DFT results

monoclinic La8CoSn2 (space group C2/m, No. 12), Mössbauer hyperfine parameters of 119Sn by r2SCAN meta-GGA -> isomer shift against CaSnO3 or SnO2 (Sn) 1.81 mm/s, quadrupole splitting (Sn) 0.45 mm/s, field gradient Vzz (Sn) -4.89 ×10²¹ V/m², field gradient's asymmetry (Sn) 0.83
CoNiAs (space group Pnma) by r2SCAN meta-GGA -> unscreened plasma energy of free electrons 1.81 eV, least unscreened plasma energy over polarisations 1.66 eV, lowest plasmon 21.02 eV, sunlight absorbed by an opaque piece 45 %, daylight through a 10 nm film 22 %, width of hyperbolic range 0.00 eV